Calculated properties

## 2H-aluminium nitride, nitrogen-scandium pair (N$_\text{i}$–Sc$_\text{Al}$), charge -1, atom: Sc with 5 N at 2.05 to 2.11 Å, part of the defect
HSE06 ΔSCF on r2SCAN geometries results
remark: such values missed their lab check, which had only other elements
Sc 2p core-level shift with respect to Sc_Al in the 0 charge state: -1.35 eV

## cubic Sc2O3 (space group Ia-3), N on O's site next to interstitial H, charge 0, atom: Sc with 5 O at 2.11 to 2.14 Å, 1 N at 2.14 Å and 1 H at 2.18 Å, 2.1 Å from the defect
r2SCAN ΔSCF results
remark: such values missed their lab check, which had only other elements
Sc 2p core-level shift relative to the same site in the perfect crystal: -0.35 eV
Sc 2p core-level binding energy shift relative to the average over Sc sites in the perfect crystal: -0.38 eV
initial-state component of the scandium 2p XPS chemical shift, referenced to the same crystallographic site in the defect-free host: -0.23 eV
ΔE$_B$(Sc 2p) due to final-state effects (vs. the same site in the pristine host): -0.12 eV